DFT results

DFT (PBEsol) run on GaAlNP (P3m1), -2% biaxial strain in the (10-10) plane finished: energy difference ΔE with respect to the unstrained lattice = 8.299 meV atom⁻¹, average in-plane stress (tensile positive) = -4.414 GPa
SevenNet-l3i5 (machine-learned potential) run on InAlPAs (Pmm2), -4.5% equibiaxial strain in (001) finished: energy difference ΔE with respect to the unstrained lattice = 30.84 meV atom⁻¹, average in-plane stress (tensile positive) = -4.472 GPa